one Pd atom on free-standing pristine monolayer 1H-MoSe2
functional: RPBE on r²SCAN+rVV10 geometries
remark: the same calculation in r2SCAN+rVV10 missed its lab check
E_ads at the most favorable site, referenced to the isolated atom, positive for binding: 1.39 eV
ΔE_TS for atom permeation, referenced to the gas-phase atom: 2.39 eV

single gas-phase pair of neutral Be and Co atoms, most stable electronic state found, E = 0 for the dissociated atoms
functional: scalar-relativistic CCSD(T)
remark: not checked against measurements; less sure, as one determinant describes the pair poorly
interaction energy at a separation of 1.3 Å: 3.680 eV
interaction energy at a separation of 1.4 Å: 2.161 eV
interaction energy at a separation of 1.6 Å: 0.756 eV

formation of SiHCl2 and HCl from SiH2Cl2 and a free Cl atom via gas-phase abstraction
functional: ωB97X-D3(BJ)
d(Si-H) for the reacting bond of reactant 1: 1.47 Å
Mayer's bond order for the reacting silicon-hydrogen bond in the first-listed reactant: 0.94
Hirshfeld stockholder charge of the first reactant's silicon atom: 0.35 e

hydroxylated m-HfO2(-111) with terminal and bridging OH coverages of 2.3 and 2.3 nm⁻², Hf atom (in C3H9HfNO; bonded to N and O, and to 3 O of the surface) of the adsorbed product of the step (O)2Hf(NEtMe)2* + H2O → (O)2Hf(NEtMe)(OH)* + HNEtMe (earlier: Hf(NEtMe)4 binds at O-H and loses NEtMe as HNEtMe, then the grafted group loses NEtMe as HNEtMe to another O-H), adsorbed at a surface density of 0.76 × 10¹⁴ per cm²
functional: PBEsol ΔSCF on r²SCAN+rVV10 geometries
remark: its lab check passed, but had no case like this; its calibration, in a metal, may not carry over; the product may have lower forms; less sure for a transition metal in a compound
Hf 4f7/2 core-electron binding energy (CEBE) from the adsorbate-free substrate's vacuum level on a scale anchored to one measured line: 20.49 eV

gaseous Ni(CH2CHCH2)(SiH3)
functional: ωB97X-D3(BJ)
permanent electric dipole moment (μ): 3.57 D

hexagonal Os [P63/mmc, hexagonal], suspended (10-10)-oriented film, 0.47 nm in thickness,, conduction along [0001] at 300 K, 4 layers of atoms, each face ending in Os and cut 0.79 Å above the layer beneath
functional: PBEsol + non-self-consistent spin-orbit coupling on rescaled r²SCAN geometries
remark: not checked against measurements
ballistic conductance divided by width (G_b/W): 7.16 G₀/nm
area-specific ballistic conductance G_bal/A: 1.17 ×10¹⁵ S/m²
conductance per unit cross section relative to bulk in the ballistic limit: 0.842
conductivity ratio σ/σ_bulk assuming equal, constant relaxation times: 0.488

a-HfO2 between two TiN(001) contacts (5.2 extra O/nm²), Ti atom (bonded to 4 N at 2.02 to 2.20 Å and 2 O at 2.07 to 2.23 Å; 2.2 Å from the defect's centre; in the electrode's outer plane) at an N vacancy (in the electrode's outer plane) in a stack
functional: LAK ΔSCF on r²SCAN geometries
remark: atoms' shifts narrowly missed their lab check; one small model of the interface; the stack has a lower, rebuilt form; atoms move off their sites
Ti 2p chemical shift relative to the same atom in the absence of the defect: -0.08 eV

clean (010)-oriented NiSi surface (Pnma convention, b shorter than a and c), C atom (in C4F5; bonded to 2 C, and to Ni of the surface) of reacted hexafluorobutadiene (split into C4F5 (on Ni and Si) and F (on Si)), adsorbed at a surface density of 0.89 × 10¹⁴ per cm²
functional: r²SCAN on r²SCAN+rVV10 geometries
remark: the thin slab distorts; the surface is metastable, as it has a lower form; other products may be lower
Bader charge on C in the ground state: 0.06 e
q_Bader(C) with the core hole (hole charge included): -1.10 e
change in adsorbate Bader electron population from the ground state to the core-hole state (overestimates electron transfer): 0.72

single gas-phase pair of neutral B and K atoms, most stable electronic state found, E = 0 for the dissociated atoms
functional: scalar-relativistic ωB97M-V
remark: not checked against measurements
interaction energy at a separation of 0.7 Å: 116.0 eV
interaction energy at a separation of 0.8 Å: 72.93 eV
interaction energy at a separation of 0.9 Å: 45.57 eV
interaction energy at a separation of 1 Å: 28.82 eV
interaction energy at a separation of 1.1 Å: 18.68 eV
interaction energy at a separation of 1.2 Å: 12.54 eV

amorphous InGaZnO4, Zn atom (neighbours O at 1.86, 1.97, 2.01 and 2.06 Å; H at 1.85 Å; nearest metal Zn at 2.81 Å; 1.85 Å from the defect) at interstitial H (charge 0; as H on metal; nearest metals Zn at 1.9 Å, In at 2.7 Å, Ga at 2.9 Å, Ga at 3.2 Å and In at 3.2 Å)
functional: r2SCAN
remark: a learned potential made the glass; the structure isn't a minimum in HSE06; the isotropic part lacks core polarization; this form is never the stable one in HSE06
⁶⁷Zn Fermi contact coupling constant: -65.4 MHz
zinc-67 principal hyperfine parameter A of smallest magnitude: -50.8 MHz
zinc-67 principal hyperfine parameter A of intermediate magnitude: -65.6 MHz
principal value of A(⁶⁷Zn) with the largest magnitude: -79.8 MHz

interstitial H in a non-crystalline In-Ga-Zn mixed oxide (In:Ga:Zn = 2:1:2 by moles of metal)
functional: HSE06
remark: a learned potential made the glass; not checked against measurements; only 4 of 28 sites gave a value; in r2SCAN it would probably ionise first at some sites; a larger cell would probably lower r2SCAN's barrier at most sites
SD over sites of the lowest one-hop barrier from H on a metal to a hydroxyl, charge state -1: 0.22 eV

cubic boron monoarsenide, substitutional Zn on the B site, charge -1, no free-carrier scattering, 1e20 defects/cm³
functional: PBEsol (partly with r²SCAN force constants) + T-matrix and Boltzmann transport
remark: the same calculation in r2SCAN missed its lab check on dopants that give free carriers
mean defect scattering rate of 1.5 THz phonons: 0.39 ns⁻¹
mean defect scattering rate of 2 THz phonons: 1.7 ns⁻¹
mean defect scattering rate of 3 THz phonons: 89 ns⁻¹
mean defect scattering rate of 4 THz phonons: 85 ns⁻¹
mean defect scattering rate of 6 THz phonons: 53 ns⁻¹
mean defect scattering rate of 8 THz phonons: 34 ns⁻¹

wurtzite-structure GaN containing 25 at.% magnesium and 8.33 at.% tungsten relative to total cations, unstressed, disorder represented by a single Ga32Mg12W4N48 quasirandom cell
functional: HSE06
remark: the same calculation in r2SCAN+rVV10 missed its lab check
in-plane optical dielectric constant (perpendicular to c): 5.25
high-frequency relative permittivity ε_∞ along c: 5.42

orthorhombic Si2Ti [Cmcm, orthorhombic], Co_Si, Si 4c site with nearest-neighbor Si at 2.38 Å
functional: RPBE + defect scattering theory
remark: not checked against measurements; the functionals differ widely
isotropic average of the dilute-limit defect resistivity per at.%: 55.3 μΩ cm per at.%

Cu/TiN/Cu sandwich with fcc (111) metal and a 7-plane, Ti-terminated B1 TiN(111) interlayer, lowest layer named first, shared in-plane supercell holding 13:9:13 surface cells, peak strain 1%, angle between close-packed rows across the lower interface 14°, across the upper 14°, metal on both sides oriented alike
functional: r2SCAN
remark: an idealized interface
bottom Cu net Bader charge per unit interface area: -6.2 e/nm²
areal Bader charge density of the TiN: 12.3 e/nm²
top Cu net Bader charge per unit interface area: -6.2 e/nm²

Al-doped Si3Ge (P-4m2, 2.08% of Ge sites substituted, 2.5×10²⁰ cm⁻³), chemically ordered alloy, periodic neutral impurities, r2SCAN lattice of the undoped host, spin-orbit coupling neglected
functional: TASK on r²SCAN geometries
remark: the same calculation in HSE06 missed its lab check
c-axis optical effective mass of the pure host with the Fermi level rigidly shifted to give the same hole density: 0.284 m0
rigid-band in-plane (⊥ c) optical effective mass of the undoped host at the same hole density: 0.287 m0

bare Ru(0001) versus amorphous SiO2 with 4.1 OH per nm², initial uptake of bis(acetylacetonato)dicarbonylruthenium after the inhibitor aniline (100 Pa; a layer with a one-molecule gap in each cell wherever it stays), precursor at 10 Pa
functional: transition-state theory on rev-vdW-DF2//r²SCAN+rVV10 (no better than guessing on published processes)
remark: this method missed its lab check on sticking probabilities; first steps on ideal surfaces, not a film's selectivity; one patch of a glass that a learned potential made; the slab has a lower form; this approach missed its lab check on selectivity; uptake on Ru(0001) may be too high; uptake on SiO2 is rough
log10(R_Ru(0001)/R_SiO2) for uptake at 250 °C: 11.5
log10(R_Ru(0001)/R_SiO2) for uptake at 350 °C: 10.0

the gas-phase dissociative ionization e⁻ + NbO2(OH) → NbO(OH) + O⁺ + 2 e⁻
functional: PBE0-D3(BJ)//ωB97X-D3(BJ)
remark: not checked against measurements
thermochemical threshold at 0 K: 20.41 eV

the gas-phase dissociation ZnFCl → ZnCl + F
functional: r²SCAN-D4//ωB97X-D3(BJ)
remark: not checked against measurements
ΔE_diss(0 K): 5.11 eV

Heusler CuRh2Sn [Fm-3m, cubic]
functional: PBEsol
remark: not checked against measurements
ρ₀λ product (constant mean free path approximation): 13.5 ×10⁻¹⁶ Ω m²

amorphous indium-zinc oxide (1:3 In:Zn), O atom (neighbours Zn at 2.02 Å (which has 4 O), Zn at 2.04 Å (4 O), In at 2.13 Å (5 O), In at 2.57 Å (6 O), In at 2.62 Å (5 O); 1.77 Å from the defect) at an O vacancy (charge +2; the missing O was bonded to 3 In and 1 Zn; nearest metals In at 2.0 Å, In at 2.2 Å, In at 2.6 Å, Zn at 2.8 Å and Zn at 2.9 Å)
functional: HSE06 on r²SCAN geometries
remark: such values missed their lab check; a learned potential made the glass; includes a lasting rearrangement of the glass
¹⁷O quadrupole coupling constant (C_Q): -3.79 MHz
η (EFG): 0.65

In-Ga-Zn oxide (amorphous, 1:1:4 metal atomic ratio), Zn atom (neighbours O at 1.90, 1.97, 2.05 and 2.06 Å; H at 1.78 Å; nearest metal Zn at 2.96 Å; 1.78 Å from the defect) at interstitial H (charge 0; as H on metal; nearest metals Zn at 1.8 Å, Zn at 1.8 Å, Ga at 3.1 Å, In at 3.1 Å and Zn at 3.2 Å)
functional: r2SCAN
remark: a learned potential made the glass; the structure isn't a minimum in HSE06; this form is never the stable one in HSE06
N_s↑ − N_s↓ in the atom's PAW sphere: -0.012 electrons
atomic p spin population (PAW sphere): 0.001 electrons
d-orbital spin population in the atom's PAW sphere: 0.075 electrons

HfF3⁺ + H + 2e⁻ channel in electron ionization of gaseous HfHF3
functional: r²SCAN-D4//ωB97X-D3(BJ)
remark: not checked against measurements
thermochemical threshold at 0 K: 11.34 eV

adsorption system of HNO3 on hydroxylated Al2O3(0001) (α phase), 15.3 bridging OH nm^-2, not dissociated, surface concentration 0.73E14 cm-2
functional: r²SCAN+rVV10
d_min(H···O) of O-H···O hydrogen bonds, adsorbate H to acceptor: 1.30 Å
largest O-H bond length change, adsorbed minus free molecule: 0.159 Å
largest N-O bond length change, adsorbed minus free molecule: -0.086 Å